Calculated properties

crystal; symmetry; system; theory; remark; result
OH⁻ formation from VO2(OH) by gas-phase DEA with loss of neutral VO2; -; -; PBE0-D3(BJ)//ωB97X-D3(BJ); not checked against measurements; thermodynamic energy threshold E_thr at 0 K 2.87 eV
gas-phase ion-pair formation e⁻ + MgH(OiPr) → Mg(OiPr)⁺ (rearranged) + H⁻ + e⁻; -; -; r2SCAN-D4//ωB97X-D3(BJ); not checked against measurements; thermodynamic energy threshold E_thr at 0 K 9.27 eV
a-InGaZnO (In:Ga:Zn = 2:2:1) with one O atom replaced by N; -; charge -1, as a nitride ion, with N bonded to Ga at 1.90 Å, Ga at 1.92 Å, In at 2.15 Å, In at 2.26 Å; DFT (r2SCAN); a learned potential made the glass; "maximum harmonic wavenumber ν̃_max of the defect atoms, host held fixed 721 cm⁻¹; AIM charge q(N) of that atom -1.60 e"
surface reaction CH2N_ads → HCN_ads + H_ads on RhAl(110), Al/Rh termination; -; -; optB88-vdW//rev-vdW-DF2; the same calculation in rev-vdW-DF2 missed its lab check; activation energy (E_a) relative to the adsorbed reactant state 1.16 eV
cubic SiGe; F-43m; struck Ge lattice atom, one 24.8 eV recoil event along [0.75 0.4 1] in a 144-atom cell at 0 K, 4-fold coordinated by Si, launched 54° from the vector to a bonded neighbour, initial line of flight passing 1.3 Å from the Ge atom 3.7 Å ahead; RPBE on r2SCAN geometries; not checked against measurements; maximum potential energy along the trajectory relative to the perfect crystal 16.84 eV
H-covered Ge(001)-2×1, with one Ga atom as the first atom's partner in its dimer; -; reaction H* + H* → H2(g) (recombinative desorption) at neighbouring atoms of two dimers in one row (Ge-H and Ge-H), no H on Ga, 2.56 nm² cell; transition-state theory on r2SCAN+rVV10; this method missed its lab check on barriers; "lg(k/s⁻¹) at 300 °C -0.5; lg(k/s⁻¹) at 400 °C 1.5; lg(k/s⁻¹) at 500 °C 3.0"
β-Si3N4(0001) with 6.0 NH2 and 6.0 NH per nm²; -; "reaction N-WCl4* + NH3 → N-WCl3(NH2)* + HCl (co-reactant's ligand exchange; following N-H* + WCl5 → N-WCl4* + HCl; the grafted W is bonded to one N of the surface; one surface proton has also moved), 1.50 nm² cell"; RPBE//r2SCAN+rVV10; not checked against measurements; "adsorption energy of the reactant before it reacts (negative values mean binding) -0.42 eV; E(separated products) − E(separated reactants) 0.67 eV; reaction energy for the lowest-energy site found, between separated reactants and separated products 0.54 eV; reaction energy ΔE, separated reactants → adsorbed products (before desorption) 0.55 eV; energy needed to release the adsorbed product into the gas phase 0.12 eV"
amorphous In-Ga-O with In:Ga = 2:1; -; "O atom (bonded to 3 In and 1 Ga; 3.05 Å from the defect) at an O vacancy holding one H (charge +1; as H on metal; the missing O was bonded to 2 In and 1 Ga; nearest metals In at 1.9 Å, In at 2.1 Å, Ga at 2.6 Å, Ga at 3.1 Å and Ga at 3.3 Å)"; DFT (r2SCAN); "such values missed their lab check; a learned potential made the glass"; "C_Q(¹⁷O) -2.33 MHz; η_Q 0.44"
anatase TiO2; -; substitutional N impurity at the O site adjacent to a substitutional N impurity at the O site, defect charge of +2; DFT (r2SCAN); -; mean Bader charge on 2 O atoms at 4.9 Å from the defect centre -1.12 e
bare TiN(100); -; benzoic acid adsorbed, 1.16 nm² cell; transition-state theory on r2SCAN+rVV10; not checked against measurements; "activation energy for molecular desorption from the Arrhenius equation at 250 °C 1.85 eV; base-10 logarithm of the Arrhenius A factor for non-dissociative desorption in s⁻¹ at 250 °C 18.6; log10 of the molecular desorption rate constant in s⁻¹ at 150 °C -3.4; log10 of the molecular desorption rate constant in s⁻¹ at 250 °C 0.8; log10 of the molecular desorption rate constant in s⁻¹ at 350 °C 3.7; log10 of the molecular desorption rate constant in s⁻¹ at 450 °C 5.7"
rutile TiO2 supercell (8 formula units) with 1 La and 1 P substituting for Ti atoms; -; lowest-energy ordering found, stress-free lattice, symmetry P1, ideal rutile axes chosen so that a ≤ b, single domain, mechanically clamped response at 0 K; DFT (LDA); "the same calculation in r2SCAN+rVV10 missed its lab check; the rutile cell is partly reconstructed; undoped rutile TiO2 comes out much too soft"; "ΔD/(ε_0 ΔE) along c between E = ±1 MV/cm 26.0; field-induced polarization at 1 MV/cm along c (stiffer field polarity) 2.21 μC/cm2; energy-storage density W at E = 1 MV/cm (E ∥ c, stiffer polarity) 1.11 J/cm³; electric polarisation induced by a 1 MV/cm field in the more polarisable sense of the c axis 2.22 μC/cm2; energy stored per unit volume at 1 MV/cm with the field along c in the more easily polarised sense 1.11 J/cm³"
pair of neutral Ga and Ge atoms in vacuum; -; lab energies for Ga on stationary Ge, classical scattering off the repulsive wall of the lowest electronic state found; scalar-relativistic r2SCAN; not checked against measurements; "−(1/N)(dE/dx)_n at E = 196 eV 358 eV Å²; −(1/N)(dE/dx)_n at E = 588 eV 686 eV Å²; −(1/N)(dE/dx)_n at E = 1960 eV 1270 eV Å²; −(1/N)(dE/dx)_n at E = 5880 eV 1950 eV Å²"